According to DD-RSH-CAM, the Li_Si defect in silicon carbodiimide nitride (#41) (remark: a further charge may be stable) has a most positive stable charge of 3 e and a lowest stable charge state of -3 e.

According to r2SCAN with HSE06 band edges, the La_Bi defect in ferroelectric strontium bismuth tantalate (remark: the carriers may be the host's own; a charge may not be stable; a further charge may be stable) has a most positive stable charge of 4 e.